First-principles data

With DFT-r2SCAN, we obtain for ScAlN2 (P4/nmm) a volume of 10.0 Å3/atom.
Calculations on Cd3HgSeTe3 (R3m) with PET-OMAD-S (machine-learned potential) (remark: without LO-TO splitting) yield a highest-frequency Γ mode without LO–TO splitting of 167 cm-1.
Calculations on Ga3AsSb2 (Pmm2) with PET-OMat-S+D3(BJ) (machine-learned potential) yield a volume of 26.8 Å3/atom.
Calculations on Ti2MoNi (P4/mmm) with DFT-PBEsol yield a density of electronic states g(E) within roughly 0.2 eV on either side of the Fermi level of 0.915 states/eV per atom, a mean Fermi speed of 2.944 10⁵ m/s, a Voigt–Reuss–Hill shear modulus of 49.34 GPa, a VRH-averaged elastic modulus E of 135.3 GPa, a stiffness matrix element C11 of 252.0 GPa and a stiffness matrix element C12 of 169.0 GPa.
Calculations on Zr5NbN6 (P-6m2) with DFT-r2SCAN yield a volume of 11.8 Å3/atom.
With DFT-HSE06, we obtain for Sc4Ag4AlGa3 (Imm2) a computed bandgap of 0.00 eV.
With DFT-r2SCAN, we obtain for HfZn (P4/nmm) (remark: without LO-TO splitting) a highest-frequency Γ mode without LO–TO splitting of 177 cm-1.
Calculations on WPd2 (I4/mmm) with PET-OMAD-S (machine-learned potential) yield a formation energy per atom of 0.03 eV/atom.